Within r2SCAN on HSE06 geometries, a vacancy of O next to a vacancy of Si in ZrSiO4 (space group I41/amd) (charge -1, spin 1/2, about C1 symmetry, nucleus: Zr with 8 O at 1.92 to 2.38 Å, 4.51 Å from the atom with the most spin) (remark: this charge is never the stable one; the sign means little, as η is near 1) is found to have a quadrupole interaction constant eQV_zz/h for zirconium-91 of 42.0 MHz. Si3H8* ⟶ SiH3SiH2SiH2* + H* on a 3.4 nm⁻² EtCp-precovered, Si-terminated CoSi2(111) surface (in-plane cell area 1.49 nm²) was studied in optB88-vdW//rev-vdW-DF2 (remark: the same calculation in rev-vdW-DF2 missed its lab check on clean surfaces' barriers; the layer has a lower arrangement that the search missed; the barrier may be too high, as the path starts above the reactants' lowest state; the clean surface's cell may differ in width; the clean surface's value is doubtful), where its E_TS(covered) − E_TS(clean), both relative to the gas phase equals 1.66 eV.